Simulation summary

Bi4 S1 Te2 (R-3m, No. 166), gap: HSE06, wavelength: 193, period: 100, width: 30, height: 150 | r²SCAN, with independent particles | n_film(193 nm): 0.87 | k_film(193 nm): 1.37
YRh3As2 (Pmmn), gap: HSE06, wavelength: 193, period: 100, width: 30, height: 150 | r²SCAN, with independent particles | n_film(193 nm): 1.84 | k_film(193 nm): 1.72